A Fe_i center in 3C-SiC (in the lowest form on its migration path) was studied in PBEsol (remark: not checked against measurements), where its isotropic principal value of the elastic dipole (positive if it expands the crystal) (charge +2, Fermi level at the valence band top) equals 8.3 eV.
Within DD-r2SCAN, a Pb_Zn center in zinc-blende ZnS (in its lowest form at each charge) (remark: not checked against measurements) is found to have an isotropic principal value of the elastic dipole (positive if it expands the crystal) (charge +2, Fermi level at the valence band top) of 11.1 eV.
Within HSE06, a Co_i center in zinc-blende GaP in F-43m (in the lowest form on its migration path) (remark: a rival form or path lies close; not checked against measurements) is found to have an isotropic principal value of the elastic dipole (positive if it expands the crystal) (charge +1, Fermi level at the valence band top) of 3.7 eV.
The C_Ge–Al_Ge pair in alpha-Ge (in its lowest form at each charge) was studied in r2SCAN, where its isotropic principal value of the elastic dipole (positive if it expands the crystal) (charge -1, Fermi level at the valence band top) equals -11.8 eV.
Within HSE06, a Re_Ga center in zinc-blende GaAs in F-43m (in its lowest form at each charge) is found to have an isotropic principal value of the elastic dipole (positive if it expands the crystal) (charge +1, Fermi level at the valence band top) of 0.6 eV.
Within r2SCAN, a Fe_In center in zinc-blende InP in F-43m (in its lowest form at each charge) is found to have an isotropic principal value of the elastic dipole (positive if it expands the crystal) (charge 0) of -5.8 eV.